DFT results

crystal & case & method & result \\
\hline
the gas-phase protolysis Rh(EtCp)(CO)2 + N2H4 → Rh(NH2NH)(CO)2 + EtCpH & EtCpH: 1-ethylcyclopentadiene & ωB97X-D3(BJ) & Rh-C distance (reacting bond in the first reactant) 2.22 Å; Rh-C Mayer bond order (reacting bond in the first reactant) 1.67; Hirshfeld charge on the Rh in the first reactant 0.21 e; H-N distance (reacting bond in the second reactant) 1.02 Å; H-N Mayer bond order (reacting bond in the second reactant) 0.99 \\
product complex of the gas-phase protolysis RhCp(CO)2 + CH3CH2OH → Rh(CH3CH2O)(CO)2 + CpH & singlet & ωB97X-D3(BJ) & Rh-C distance (bond that the reaction breaks) 2.33 Å; Rh-C Mayer bond order (bond that the reaction breaks) 0.71; H-O distance (bond that the reaction breaks) 4.63 Å; H-O Mayer bond order (bond that the reaction breaks) 0.00; Rh-O distance (bond that the reaction forms) 1.96 Å; Rh-O Mayer bond order (bond that the reaction forms) 0.60 \\
the gas-phase ligand exchange Rh(CH2CHCH2)3 + GeH4 → RhH(CH2CHCH2)2 + GeH3CH2CHCH2 & - & ωB97X-D3(BJ) & Rh-C distance (reacting bond in the first reactant) 2.13 Å; Rh-C Mayer bond order (reacting bond in the first reactant) 1.77; Hirshfeld charge on the Rh in the first reactant 0.39 e; Ge-H distance (reacting bond in the second reactant) 1.53 Å; Ge-H Mayer bond order (reacting bond in the second reactant) 0.96; Hirshfeld charge on the Ge in the second reactant 0.24 e \\
product complex of the gas-phase protolysis RhCp(CO)2 + PH3 → Rh(PH2)(CO)2 + CpH & singlet & ωB97X-D3(BJ) & Rh-C distance (bond that the reaction breaks) 2.14 Å; Rh-C Mayer bond order (bond that the reaction breaks) 2.21; H-P distance (bond that the reaction breaks) 2.70 Å; H-P Mayer bond order (bond that the reaction breaks) 0.00; Rh-P distance (bond that the reaction forms) 2.42 Å; Rh-P Mayer bond order (bond that the reaction forms) 0.84 \\
transition state of the gas-phase ligand exchange Rh(EtCp)(cod) + Al(CH3)3 → Rh(CH3)(cod) + Al(EtCp)(CH3)2 & singlet path, step 1 of 2; cod: 1,5-cyclooctadiene & ωB97X-D3(BJ) & Rh-C distance (bond that the reaction breaks) 2.21 Å; Rh-C Mayer bond order (bond that the reaction breaks) 0.92; Al-C distance (bond that the reaction breaks) 1.99 Å; Al-C Mayer bond order (bond that the reaction breaks) 0.98; Rh-C distance (bond that the reaction forms) 3.10 Å; Rh-C Mayer bond order (bond that the reaction forms) 0.08 \\